Calculations on H3SiO4⁻(aq) (singlet, protonated at O ×3; ligand, in any protonation state: silicate) with ωB97M-V/SMD//B3LYP-D4 with no outer waters yield an IAO-derived charge q on the most negatively charged ligating atom of -1.24 e and an intrinsic atomic orbital (IAO) charge of the most positive hydrogen of 0.409 e.